NiAs-type CrTe, (10-10) facet, d_slab = 10.5 Å; CHGNet 0.3.0 (machine-learned potential); surface energy 0.2 J/m2
RhPtPb₄ [Cmme, #67], (110) facet, d_slab = 5.1 Å; PET-OMAD-S (machine-learned potential); surface energy 0.6 J/m2
FeCoB₂ [Pmc2₁, #26], (010) facet, d_slab = 11.7 Å; SevenNet-l3i5 (machine-learned potential); surface energy 2.5 J/m2
Ga₂NAs [Pmn2₁, #31], (100) facet, d_slab = 7.1 Å; r²SCAN; surface energy 0.6 J/m2
GeSiO₄ [Cmmm, #65], (100) facet, d_slab = 15.3 Å; PBE; surface energy 1.0 J/m2
GaAl₂ [Immm, #71], (001) facet, d_slab = 8.7 Å; PBE; surface energy 0.9 J/m2
Mn₂FeGe [Ama2, #40], (100) facet, d_slab = 6.2 Å; PET-OMat-S (machine-learned potential); surface energy 1.6 J/m2
ScAg₂Al [Fm-3m, #225], (110) facet, d_slab = 6.9 Å; MACE-MPA-0 (machine-learned potential); surface energy 1.1 J/m2
RuCoSi2 [P4/mmm], (110) surface, 8.1 Å film; PBEsol; surface energy 1.4 J/m2
MgGeAs₂ [I-42d, #122], (110) facet, d_slab = 4.2 Å; PBEsol; surface energy 0.6 J/m2
Pb₂STe [R-3m, #166], (11-20) facet, d_slab = 6.5 Å; WC (remark: doubtful: it includes the strain energy of another functional's geometry); surface energy 0.5 J/m2
Si₃GeC₂ [Cc, #9], (010) facet, d_slab = 15.2 Å; MS2 (remark: doubtful: it includes the strain energy of another functional's geometry); surface energy 1.6 J/m2